DFT results

r2SCAN+rVV10 gives amorphous lanthanum aluminum oxide (La₀.₈₄Al₀.₁₆O₁.₅) (remark: a learned potential made the glass) an average Al Born effective charge Z* of 2.57 e, an average La Born effective charge Z* of 4.01 e and an average O Born effective charge Z* of -2.52 e.
r2SCAN+rVV10 predicts that amorphous aluminum magnesium strontium oxide (Mg/(Al+Mg+Sr) = 0.14, Sr/(Al+Mg+Sr) = 0.06) (remark: a learned potential made the glass) has an average Al Born effective charge Z* of 2.67 e, an average Mg Born effective charge Z* of 2.04 e, an average O Born effective charge Z* of -1.84 e and an average Sr Born effective charge Z* of 2.45 e.
r2SCAN+rVV10 predicts that a-Si-Al-Y-O-N (cation ratio Si:Al:Y = 52:35:13, N/(N+O) = 0.15) (remark: a learned potential made the glass) has an average Al Born effective charge Z* of 2.78 e, an average N Born effective charge Z* of -2.15 e, an average O Born effective charge Z* of -1.85 e, an average Si Born effective charge Z* of 3.19 e and an average Y Born effective charge Z* of 3.62 e.
r2SCAN+rVV10 predicts that a-Sn–Ge–Sb–Se (5 at.% Sn, 22 at.% Ge, 14 at.% Sb and 59 at.% Se) (remark: a learned potential made the glass) has an average Ge Born effective charge Z* of 2.38 e, an average Sb Born effective charge Z* of 2.59 e, an average Se Born effective charge Z* of -1.76 e and an average Sn Born effective charge Z* of 2.92 e.
r2SCAN+rVV10 predicts that amorphous As29Ge28Te23Se20 (remark: a learned potential made the glass) has an average As Born effective charge Z* of 0.18 e, an average Ge Born effective charge Z* of 1.97 e, an average Se Born effective charge Z* of -1.71 e and an average Te Born effective charge Z* of -1.13 e.
r2SCAN+rVV10 gives amorphous B60N40 at 2.316 g/cm³ (remark: a learned potential made the glass) an average B Born effective charge Z* of 1.49 e and an average N Born effective charge Z* of -2.24 e.
r2SCAN+rVV10 predicts that a-As–Te–Se (25 at.% As, 15 at.% Te and 60 at.% Se) (remark: a learned potential made the glass) has an average As Born effective charge Z* of 1.86 e, an average Se Born effective charge Z* of -0.95 e and an average Te Born effective charge Z* of 0.73 e.
r2SCAN+rVV10 gives amorphous Si50Bi39Hf11 oxide (remark: a learned potential made the glass) an average Bi Born effective charge Z* of 3.91 e, an average Hf Born effective charge Z* of 4.74 e, an average O Born effective charge Z* of -2.09 e and an average Si Born effective charge Z* of 3.46 e.
r2SCAN+rVV10 gives amorphous Sn47Ga25Zn23In5 oxide (remark: a learned potential made the glass) an average Ga Born effective charge Z* of 3.04 e, an average In Born effective charge Z* of 3.36 e, an average O Born effective charge Z* of -2.05 e, an average Sn Born effective charge Z* of 4.00 e and an average Zn Born effective charge Z* of 2.22 e.
r2SCAN+rVV10 predicts that a-Hf-Zr-O-N (cation ratio Hf:Zr = 65:35, N/(N+O) = 0.39) (remark: a learned potential made the glass) has an average Hf Born effective charge Z* of 4.91 e, an average N Born effective charge Z* of -3.36 e, an average O Born effective charge Z* of -2.71 e and an average Zr Born effective charge Z* of 5.04 e.
r2SCAN+rVV10 gives amorphous Hf44Y35Ti21 oxide (remark: a learned potential made the glass) an average Hf Born effective charge Z* of 4.96 e, an average O Born effective charge Z* of -2.48 e, an average Ti Born effective charge Z* of 4.60 e and an average Y Born effective charge Z* of 3.95 e.
r2SCAN+rVV10 predicts that a-TaHfOx (Ta:Hf = 64:36) (remark: a learned potential made the glass) has an average Hf Born effective charge Z* of 5.22 e, an average O Born effective charge Z* of -2.42 e and an average Ta Born effective charge Z* of 5.85 e.
r2SCAN+rVV10 predicts that amorphous Ge35Ga7Se58 (remark: a learned potential made the glass) has an average Ga Born effective charge Z* of 2.46 e, an average Ge Born effective charge Z* of 2.29 e and an average Se Born effective charge Z* of -1.68 e.
r2SCAN+rVV10 gives a-Ga–Ge–Se–S (20 at.% Ga, 18 at.% Ge, 12 at.% Se and 50 at.% S) (remark: a learned potential made the glass) an average Ga Born effective charge Z* of 2.46 e, an average Ge Born effective charge Z* of 2.55 e, an average S Born effective charge Z* of -1.58 e and an average Se Born effective charge Z* of -1.35 e.
r2SCAN+rVV10 predicts that a-As–Se (17 at.% As and 83 at.% Se) (remark: a learned potential made the glass) has an average As Born effective charge Z* of 1.62 e and an average Se Born effective charge Z* of -0.33 e.
r2SCAN+rVV10 gives amorphous Ge40As25S35 (remark: a learned potential made the glass) an average As Born effective charge Z* of -0.27 e, an average Ge Born effective charge Z* of 2.01 e and an average S Born effective charge Z* of -2.03 e.